## Cu2AgNi (P2/m)
EAM (force field) results
remark: without LO-TO splitting
highest Γ-point phonon frequency: 252 cm^-1

## ZnNa2SiTe4 (I-4)
PET-OMat-S (machine-learned potential) results
bulk elastic modulus: 22 GPa